{"compound": "CaMg2Zn9", "space_group": "C2/m", "system": "(100) surface, 12.7 Å film", "method": "optB88-vdW", "density of states within about 0.2 eV of the Fermi energy [states/eV per atom]": 0.318}
{"compound": "Lu2ZrO5", "space_group": "Cmcm", "method": "GGA-PBEsol", "calculated minimum direct band gap [eV]": 4.202}
{"compound": "Ta4Mo5", "space_group": "I4/mmm", "system": "(110) surface, 13.6 Å film", "method": "GGA-PBEsol", "E_vac − E_F [eV]": 4.71}
{"compound": "BiGaO3", "space_group": "Pmc21", "system": "(010) surface, 5.9 Å film", "method": "HISS", "calculated band gap [eV]": 2.95}
{"compound": "monoclinic Ca2ZnGa6(110)", "space_group": "C2/m", "system": "film thickness 15.1 Å", "method": "HISS", "E_vac − E_F [eV]": 3.32}
{"compound": "tetragonal Y3AuZn2(110)", "space_group": "P4/mmm", "system": "film thickness 10.0 Å", "method": "GGA-PBEsol", "E_vac − E_F [eV]": 3.52}
{"compound": "triclinic Mg5SbZn3S9", "space_group": "P1", "system": "dopant pair: middle", "method": "LDA", "remark": "doubtful: it includes the strain energy of another functional's geometry", "pair binding energy (negative = bound) [eV]": -0.272}
{"compound": "monoclinic Tl2ZrSe3(010)", "space_group": "P2_1/m", "system": "film thickness 6.0 Å", "method": "HSE03", "electron affinity (EA) [eV]": 3.67}
{"compound": "tetragonal SrSiAs2(110)", "space_group": "I-42d", "system": "film thickness 7.5 Å", "method": "r²SCAN", "γ_surf [J/m^2]": 0.55}
{"compound": "orthorhombic Pb3S2Se", "space_group": "Immm", "method": "HSE", "calculated minimum direct band gap [eV]": 0.813}
{"compound": "rhombohedral sodium hexafluorogallate", "space_group": "R-3", "system": "substitutional Pb on the Ga site, site fraction 1/4", "method": "r²SCAN", "net spin magnetic moment per cell [μ_B]": 1, "largest local magnetic moment (spin contribution) [μ_B]": 0.240}
{"compound": "tetragonal BaIrGe3", "space_group": "I4mm", "system": "substitutional As on the Ge site (4-fold site), site fraction 1/15", "method": "PET-OMAD-S (machine-learned potential)", "substitutional energy [eV]": -0.26}
{"compound": "orthorhombic CdZn3S3Se", "space_group": "Pma2", "system": "neutral Zn-site vacancy (next to 2 S and 2 Se), supercell of 32 atoms", "method": "r²SCAN+rVV10", "remark": "doubtful: the moment doesn't fit the electron count, so bands are partly filled on this k-mesh", "net spin magnetic moment per cell [μ_B]": 0.889, "largest local magnetic moment (spin contribution) [μ_B]": 0.171}
{"compound": "CsInBr3", "space_group": "P-1", "system": "(010) surface, 15.0 Å film", "method": "PET-OMAD-S (machine-learned potential)", "γ_surf [J/m^2]": 0.11}
{"compound": "orthorhombic Ir21Al2Cd", "space_group": "Immm", "method": "r²SCAN", "mean interatomic distance between aluminum and its 12 nearest neighbouring atoms [Å]": 2.695}
{"compound": "tetragonal FePt2(110)", "space_group": "I4/mmm", "system": "film thickness 9.6 Å", "method": "HSEsol", "total magnetic moment per atom [Bohr magnetons per atom]": 1.39}